First-principles data

crystal & space group & case & functional & remark & result \\
\hline
PtPdSi$_2$ & Pmn2$_1$ & (1 0 0)-oriented surface, 3.6 Å thin film & PBE & - & DOS near E$_F$ (about ±0.4 eV) 0.559 states/eV per atom \\
CuZnS4 & P21/c & - & revTPSS & - & DOS near E$_F$ (about ±0.4 eV) 0.348 states/eV per atom \\
Ti$_4$Si$_3$Ge & Fmmm & - & SCAN & - & DOS near E$_F$ (about ±0.4 eV) 0.558 states/eV per atom \\
Ti$_2$VS$_4$Se$_2$ & P3m1 & substitutional Cl on the Se site (Cl$_\text{Se}$) (site 2 of 2), on 1 of 8 sublattice sites & r2SCAN+D3(BJ) & - & DOS near E$_F$ (about ±0.4 eV) 0.352 states/eV per atom; spin polarization ratio near the Fermi energy 39.44 %; total magnetic moment per cell 4.431 μB; maximum spin magnetic moment on a single atom 1.190 μB \\
TiN (titanium mononitride) & - & neutral Ti-site vacancy (V$_\text{Ti}$), 32 atoms/cell & r²SCAN & - & DOS near E$_F$ (about ±0.4 eV) 0.405 states/eV per atom \\
zinc-blende gallium bismide & - & - & PBE+D3 & - & DOS near E$_F$ (about ±0.4 eV) 0.128 states/eV per atom \\
Zr$_3$TiN$_4$ & R$\bar{3}$m & - & PBE & - & DOS near E$_F$ (about ±0.4 eV) 0.358 states/eV per atom \\
Hf (hafnium metal) & Fm$\bar{3}$m & neutral interstitial Hf (Hf$_\text{i}$), 27 atoms/cell & PBEsol & - & DOS near E$_F$ (about ±0.4 eV) 1.210 states/eV per atom \\
Zr2Si & I4/mcm & - & PBEsol & - & DOS near E$_F$ (about ±0.4 eV) 0.567 states/eV per atom \\
HfTiS2Se2 & Pm & - & PBE+D3(BJ) & doubtful & DOS near E$_F$ (about ±0.4 eV) 0.196 states/eV per atom \\
NbWSSe3 & P3m1 & - & optB88-vdW & doubtful & DOS near E$_F$ (about ±0.4 eV) 0.407 states/eV per atom \\
Rh$_3$Al & P6$_3$/mmc & neutral Al-on-Rh antisite defect (Al$_\text{Rh}$), 24 atoms/cell & PBEsol & - & DOS near E$_F$ (about ±0.4 eV) 0.959 states/eV per atom \\
ZrMoSi & Fmmm & neutral Zr-site vacancy (V$_\text{Zr}$), 24 atoms/cell & PBE & - & DOS near E$_F$ (about ±0.4 eV) 0.710 states/eV per atom \\
GeSi$_5$C$_5$Sn & Cm & neutral Si-site vacancy (V$_\text{Si}$) (site 4 of 5), 36 atoms/cell & PBE & - & DOS near E$_F$ (about ±0.4 eV) 0.034 states/eV per atom \\
PtAgCu$_3$ & R3m & neutral Ag-on-Pt antisite defect (Ag$_\text{Pt}$), 35 atoms/cell & r2SCAN+SOC & - & DOS near E$_F$ (about ±0.4 eV) 0.341 states/eV per atom \\
CuAl$_2$ (copper dialuminide) & P$\bar{3}$m1 & - & PBEsol & - & DOS near E$_F$ (about ±0.4 eV) 0.253 states/eV per atom \\